O-deficient orthorhombic Pca2_1 HfO$_2$ with uncompensated vacancies on 6.25% of the O sites, fully relaxed Hf$_{32}$O$_{60}$ supercell, single-domain, x_1 along the long axis and x_3 along P, with P referenced to fluorite by r²SCAN (remark: not checked against measurements) → elastic constant C44 95 GPa, elastic constant C55 92 GPa, elastic constant C66 135 GPa